First-principles data

crystal	space group	functional	calculated spin-orbit-corrected direct band-gap energy [eV]
HgTeO3	P-1	DFT (r2SCAN)	2.85
C$_{19}$H$_{15}$BiO$_{4}$S	P-1	r²SCAN+rVV10	2.54
Br6 I1 Na3	P2$_{1}$/c	r²SCAN+rVV10	1.82
AcTeF	P-6m2	r²SCAN+rVV10	1.13
Br1 Cl1 I2	Cmc2$_{1}$	r²SCAN+rVV10	1.99
Cl8 K1 Ta1 Tl2	P-1	r²SCAN+rVV10	1.78
PbMgSi2O6	C2/c	DFT (r2SCAN)	4.02
Cl1 I2 Sb1	Imm2	r²SCAN+rVV10	1.93